Simulation summary

1. Ta3W intermetallic (space group Cmcm, No. 63), (110) face, outermost layer 2 Ta, subsurface TaW: r2SCAN direction-averaged surface stress (tensile positive) 3.2 N/m
2. silicon, Si(i)–P(Si) complex: HSE06 (remark: P_Si–Si_i(-1) has rearranged away from the named sites) binding energy (n-type limit, E_F = E_c, > 0 is attractive) 1.71 eV
3. 211 MAX phase Ti2AlC, dilute Nb dopant: r2SCAN (remark: it replaces Ti; with a chemical potential of -0.66 eV for the replaced atom) solution energy relative to the elemental solute -0.37 eV
4. CuZn2InSe4 (copper zinc indium selenide) (space group I-42m, No. 121), (110) face, outermost layer Se, subsurface 2 Zn, from the bulk band edges: r2SCAN ionization potential (IP) 5.36 eV